First-principles data

LDA predicts that a bilayer of MoSSe (S-Mo-Se from the bottom) in AbA AcA stacking (site letters run upward through the stack, cations lowercase and anions uppercase) (remark: not checked against measurements) has an energy relative to AbA BaB stacking of 72.66 meV per unit cell, a vertical distance between the nearest atomic planes of adjacent layers of 3.667 Å and a potential step ΔV (upper minus lower vacuum) of 1371.1 mV.